- calcium platinum oxide (CaPt2O4) (#131), neutral N in an interstitial position (N(i)), 28-atom cell, from the pure elements: optB86b-vdW (remark: doubtful: it includes the strain energy of another functional's geometry) defect formation energy 2.20 eV
- Mo3Pt2Cu3 intermetallic (#115), neutral missing Cu atom (v(Cu)) (next to 4 Cu, 4 Mo and 4 Pt), 32-atom cell, from the pure elements: r2SCAN-L (remark: doubtful: it includes the strain energy of another functional's geometry) defect formation energy 1.07 eV
- Zr2Pd2Ag2InAl (#115), neutral missing In atom (v(In)), 32-atom cell, from the pure elements: optB88-vdW (remark: doubtful: it includes the strain energy of another functional's geometry) defect formation energy 2.28 eV
- gold indium tin antimonide (AuIn2Sn2Sb) (#166), neutral Sn self-interstitial (Sn(i)), 24-atom cell, from the pure elements: DFT-r2SCAN (remark: doubtful: it includes the strain energy of another functional's geometry) defect formation energy 1.25 eV
- In12GaSn3 (P4/mmm), neutral In vacancy (site 1 of 5), 32-atom cell, from the pure elements: DFT-r2SCAN (remark: doubtful) defect formation energy 0.08 eV
- hafnium vanadium oxide (HfVO4) (#13), neutral Hf antisite on the vanadium site (Hf(V)), 24-atom cell, from the pure elements: r2SCAN+D3(BJ) (remark: doubtful: it includes the strain energy of another functional's geometry) defect formation energy -2.78 eV
- SrMg2Y intermetallic (#123), neutral Y antisite on the Sr site (Y(Sr)), 32-atom cell, from the pure elements: PET-OMat-S (machine-learned potential) defect formation energy 0.08 eV
- alpha-NbO2 (I41/a), neutral Nb vacancy (site 2 of 2), 48-atom cell, O-rich: MACE-MPA-0 (machine-learned potential) defect formation energy -5.46 eV